According to r2SCAN, Nb4O5 (space group P42/nmc) (+1.2% biaxial strain in the (100) plane) has a calculated VBM–CBM gap of 0.00 eV.

According to B3LYP, CrP₂ (space group No. 194) has a calculated VBM–CBM gap of 1.18 eV.

At the r2SCAN level, V₅Te₄ (space group No. 87) (shear strain of +2.25% between the [001] and [110] directions) (remark: doubtful) shows a calculated VBM–CBM gap of 0.00 eV.

At the r2SCAN level, Ta₈Ni₃Pt (space group No. 89) shows a calculated VBM–CBM gap of 0.00 eV.

According to HSE06, CuCr₄AlSe₈ (space group No. 216) (+2% [110] uniaxial strain, lateral dimensions fixed) has a calculated VBM–CBM gap of 0.94 eV.

At the GW (G0W0@r2SCAN) level, AlGaNb2O8 (space group Cm) (+0.5% uniaxial strain along [001]) shows a calculated VBM–CBM gap of 5.49 eV.

At the r2SCAN level, TiRuRhB (space group No. 216) shows a calculated VBM–CBM gap of 0.00 eV.

At the MS2 level, AgNiS₂ (space group No. 194) (+0.75% (0001) biaxial strain) shows a calculated VBM–CBM gap of 0.00 eV.